crystal	space group	case	functional	result
Ag7Cu	R-3m	-2% biaxial strain in the (0001) plane	PET-OMat-S (machine-learned potential)	volume 17 Å³/atom
monoclinic Al2ScBN4	P2/m, #10	-	hybrid DFT (HSE06)	theoretical band gap 2.6 eV